DFT results

At the PBEsol level, a single Ti adatom at a B-type step on Ti(0001) (remark: the same calculation in r2SCAN+rVV10 missed its lab check on barriers; the program warned about an electronic state; functionals disagree on its spin) shows a migration barrier along the step bottom, by hopping of 0.322 eV.